Calculated properties

Compound; System; Theory; Remark; Cl 2p3/2 BE (vs. E_vac of the adsorbate-free surface, one-point calibration to experiment) [eV]
hydroxylated monoclinic HfO2(-111), with 2.3 terminal OH and 2.3 bridging OH per nm²; "Cl atom (bonded to Ta; Cl-Ta 2.32 Å; one of 2 alike) of intact adsorbed TaCl5, coverage 0.76 per nm²"; PBEsol ΔSCF on r2SCAN+rVV10 geometries; "its lab check passed, but had no case like this; a bond of the surface opens"; 204.04